Computed values

* MnFeNi6 (space group P4/mmm), at 2.5 GPa: WC total magnetic moment per atom 1.2 μ_B/atom
* lithium tantalate (space group R-3c), +3% biaxial strain parallel to (0001): PET-OMat-S+D3(BJ) (machine-learned potential) energy difference ΔE with respect to the unstrained lattice 15.57 meV atom⁻¹, average in-plane normal stress (+ tensile, − compressive) 7.377 GPa
* titanium dioxide-II, under uniaxial strain of +1.6% in the [001] direction: optB88-vdW (remark: doubtful: the differences between the cells may be largely numerical noise or rounding) electron band mass 1.99 mₑ [measured: unstrained TiO2 (anatase, I41/amd): electron mass 1 m_e (smallest effective mass, slightly oxygen-deficient)]
* zinc aluminate spinel (space group Fd-3m), -1.6% biaxial strain parallel to (001): PBE (remark: doubtful: the differences between the cells may be largely numerical noise or rounding) electron band mass 0.34 mₑ
* ordered Ba0.5Sr0.5TaO3 (space group P4/mmm), under uniaxial strain of +1.6% in the [100] direction: PBE (remark: doubtful: the k-mesh, or the interpolation on it, may be too coarse) density of states at the Fermi level 0.244 states/eV per atom
* WMo7N8 (space group P3m1), +1% biaxial strain in the (0001) plane: r2SCAN+SOC atomic volume 10 Å^3/atom
* SnSi6C7 (space group R3m), -1% biaxial strain parallel to (0001): GFN1-xTB (tight binding) hole conductivity effective mass (directional harmonic mean) 1.340 mₑ
* AlBBi2 (space group R3m), at 3 GPa: PBE N(E) within ~0.2 eV of EF 0.142 states/eV per atom
* NbAl2SrO6 (space group R32): MACE-MPA-0 (machine-learned potential) atomic volume 11 Å^3/atom
* ordered Hf0.5Ti0.5WN2O2 (space group Cm): r2SCAN (remark: doubtful: it includes the strain energy of another functional's geometry) formation enthalpy -1.8 eV/atom
* tungsten phosphide (space group I41md): PBE N(E) within ~0.2 eV of EF 0.526 states/eV per atom, mean Fermi velocity ⟨vF⟩ 4.816 10⁵ m/s
* ordered PbSe0.25S0.75 (space group Pm-3m), +2.4% biaxial strain in (001), no Poisson relaxation: PBE theoretical band gap 0.5 eV
* HgZnSTe (space group R3m), at 2 GPa: Stillinger-Weber (force field) (remark: without LO-TO splitting) top zone-centre optical mode 410 cm⁻¹
* ordered W0.5Mo0.5N (space group Pmm2), under uniaxial strain of -2% in the [100] direction: PBEsol (remark: doubtful: the average over energy may be far from the value at the Fermi level itself, and can even change the other way) N(E) within ~0.2 eV of EF 0.506 states/eV per atom
* HgSiCSe, atomically thin sheet: WC N(E) within ~0.2 eV of EF 0.424 states/eV per atom
* ordered Ca0.5Sr0.5ZrO3 (space group P4/mmm): rigid-ion Morse (force field) (remark: without LO-TO splitting) top zone-centre optical mode 920 cm⁻¹
* W2Mo2SeTe7 (space group Pm): PBE+D3(BJ) cell length a 6.283 Å, lattice parameter b 3.452 Å, cell parameter along the c axis 13.36 Å, mass per unit volume 8.821 g/cm^3, mean NN distance 2.693 Å, conventional-cell β 95.51 deg
* FeCoPdRu (space group Pmmm): PBEsol theoretical band gap 0.0 eV
* Ti7C3N4 (space group I4mm), at 3 GPa: GFN1-xTB (tight binding) atomic volume 9 Å^3/atom
* K2NiF4-type ZrBa2S4, -1% biaxial strain parallel to (001): LDA atomic volume 26 Å^3/atom
* ordered AlTe0.5S0.5 (space group Fmmm): PBEsol atomic volume 24 Å^3/atom
* Cd4Hg2Se5Te (space group P3m1): PBEsol atomic volume 29 Å^3/atom
* Zr2LaNaO6 (space group P4/mmm): TPSS electron band mass 0.59 mₑ
* LiBiSe3 (space group R-3c): PBE atomic volume 26 Å^3/atom